First-principles data

MnMgLi2F6 (space group R3) was studied in r²SCAN, where its computed widest gap near the Fermi level equals 4.030 eV and its computed gap between filled and empty levels equals 4.030 eV.

Within GGA-PBEsol, the (001) surface of ScIrGa2 (space group P21/m) (9.6 Å film) is found to have a density of states within about 0.2 eV of the Fermi level of 0.484 states/eV per atom.

AgPt2Te3 (space group P-3m1) was studied in HSE, where its density of states within about 0.4 eV of the Fermi level equals 0.195 states/eV per atom.

Within r²SCAN, Ir7Fe5 (space group Cmmm) (remark: not the ground state) is found to have a lattice constant a of 5.372 Å, a lattice constant b of 16.02 Å, a lattice constant c of 3.757 Å, a density of 16.69 g/cm³, a mean distance to the nearest neighbour of 2.634 Å and a mean distance from Fe to its 12 nearest neighbours of 2.661 Å.

Within PET-MAD-S 1.6 (machine-learned potential), Cu2Si (space group P-62m) is found to have a bulk modulus of 128 GPa.

The (101) surface of VSn2 (space group I4/mcm) (4.1 Å film) was studied in HSE, where its density of states within about 0.2 eV of the Fermi level equals 0.369 states/eV per atom.

A neutral Br-on-Pd antisite in K5PdO2Br (space group P4/mmm) (36-atom cell) was studied in r²SCAN, where its computed widest gap near the Fermi level equals 0.576 eV and its computed gap between filled and empty levels equals 0.000 eV.

Within HSE, a neutral Cs vacancy in CsBe2I5 (space group C2) (32-atom cell, from the pure elements) (remark: doubtful: it includes the strain energy of another functional's geometry) is found to have a defect formation energy of 4.8 eV.

Within LDA, Hf2S2SeTe (space group Pm) is found to have a density of states within about 0.4 eV of the Fermi level of 0.160 states/eV per atom.

Within rev-vdW-DF2, a neutral Mn-on-Y antisite in YMnCo4 (space group F-43m) (24-atom cell) is found to have a density of states within about 0.4 eV of the Fermi level of 1.145 states/eV per atom, a spin polarisation near the Fermi level of -56.35 %, a net spin moment of the cell of 41.96 μB and a largest spin moment on one atom of 3.594 μB.

Within GGA-PBEsol, a (001) thin film of AgNiO2 (silver nickelate) (about 7 Å thick, orientation given in the ordered crystal's axes, with copper in place of the outermost silver) is found to have a work function of 4.9 eV.

AlRhIrCa2 (space group Imm2) was studied in HSE, where its computed band gap equals 0.0 eV.